With RPBE against the same mixture, we obtain for beta-Cu2O7P2 [C2/m] (compare: mixture) a RPBE formation energy with respect to the mixture of competing phases of 4 meV per atom. With r2SCAN+U, we obtain for MnZr2Cl6 [C2/m] a net magnetic moment μ of 0.0 Bohr magnetons per atom. With r2SCAN+U, we obtain for FeS2O6F2 [C2] (gap: HSE06, wavelength: 589, thickness: 500) a computed Kane energy at the minimum direct band gap of 0.00 eV. Calculations on F6TiV [Fm-3m] with HSE06 yield a site magnetic moment (max.) of 2.21 μ_B, a μ_0M_s of 0.00 T and an energy gain of the FM state over the most stable alternative spin configuration of -6 meV per magnetic atom. With r2SCAN, we obtain for BF4IMg [P3] a crystal density of 3.02 g/cm3, an energy relative to competing phases of 57 meV per atom and an E_coh per atom of 4.60 eV per atom. With HSE06+D3, we obtain for SrGeOTeS [P212121] a computed E_g (direct) of 2.97 eV and a crystal density of 4.81 g/cm3. With r2SCAN, we obtain for NbSiTa [Fmmm] an enthalpy of formation of -0.6 eV per atom. Calculations on LaLiO2 [I41/amd] with r2SCAN+rVV10 yield a crystal density of 4.68 g/cm3 and an E_coh per atom of 5.81 eV per atom. With LDA, we obtain for Ba2HgO2I2 [C2/m] an enthalpy of formation of -2.0 eV per atom. Calculations on B2LiO6Sb [P-31c] (ion: Li, by: vacancy, directions: 1) with r2SCAN (on a learned potential's structures, which DFT didn't relax again where its forces were small, with any size correction from that potential's own relaxations) yield an activation energy for lithium vacancy hopping of 1.00 eV. Calculations on Ag3Al4In8Pt3 [P4/mmm] with PBEsol, Reuss's bound at 300 K yield a Reuss lower bound on the bulk modulus at T = 300 K from GGA-PBEsol of 77.3 GPa. Calculations on F6RbSb [R-3] with r2SCAN yield a net magnetic moment μ of 0.0 Bohr magnetons per atom. Calculations on AlCeIr [Pnma] with r2SCAN (remark: the magnetic order is undecided) yield a net magnetic moment μ of 0.0 Bohr magnetons per atom. Calculations on Nb9Se [P21/m] with r2SCAN yield a net magnetic moment μ of 0.0 Bohr magnetons per atom. With r2SCAN, we obtain for Li2VBeH6 [P-1] a volume per atom of 9 Å³/atom. With HSE06, we obtain for Hg2RhTaO6 [C2/m] a computed E_g (direct) of 2.38 eV.